formula	system	theory	remark	result
ZrO$_{2}$($\bar{1}$11) (monoclinic, clean surface)	F atom (bonded to Zr of the surface) of reacted SF4 (split into F3S (on O and Zr) and F (on Zr)), coverage 0.75 × 10¹⁴ cm⁻²	r²SCAN ΔSCF on r²SCAN+rVV10 geometries	its lab check passed, but had no case like this; other products may be lower	core-level F 1s binding energy (from the vacuum level of the adsorbate-free surface, calibrated to one measured line) 689.10 eV
a-In–Ga–Zn–O with cation ratio In:Ga:Zn = 1:4:1	Zn atom (bonded to 4 O; 3.50 Å from the defect) at an O vacancy holding one H (charge -1; as H on metal; the missing O was bonded to 1 In and 2 Ga; nearest metals In at 1.8 Å, Ga at 1.8 Å, Ga at 2.4 Å, Ga at 3.2 Å and Ga at 3.3 Å)	DFT (r2SCAN)	such values missed their lab check; a learned potential made the glass; metals trap two of the electrons, and in HSE06 such forms are almost never as stable as charge +1	quadrupole coupling C_Q of ⁶⁷Zn 22.2 MHz; field-gradient asymmetry η 0.64